Computed values

| Crystal | Symmetry | Theory | Formation enthalpy [eV/atom] |
|---|---|---|---|
| Ba<sub>2</sub>PtZn | Amm2 | DFT (PBEsol) | -0.48 |
| RbLiCdTe2 | I-4m2 | DFT (PBEsol) | -0.84 |
| AgAuIn<sub>2</sub>S<sub>4</sub> | I-4 | r2SCAN meta-GGA | -0.50 |
| Ni<sub>2</sub>Cu<sub>2</sub>InSn | I4mm | vdW-DF2 | 0.02 |